DFT results

hybrid DFT (HSE06) run on SrCa2In6O12 (space group P-6) finished: calculated E_gap = 3.49 eV
DFT (r2SCAN) run on ErCoGa (space group Pnma) (remark: 4f moments left out) finished: max. atomic moment = 1.38 Bohr magnetons, net magnetization = 0.00 T, unsigned degree of spin polarisation at EF = 0.00 %, E(lowest non-FM order) − E(FM) = -87 meV per magnetic atom